DFT results

crystal & space group & theory & remark & highest zone-center phonon frequency [cm⁻¹] \\
\hline
SnGe5S6 & P2/m & PET-OMat-S (machine-learned potential) & without LO-TO splitting & 241 \\
MnGe$_{4}$S$_{5}$ & No. 79 & PET-OMat-S (machine-learned potential) & not the ground state; without LO-TO splitting & 237 \\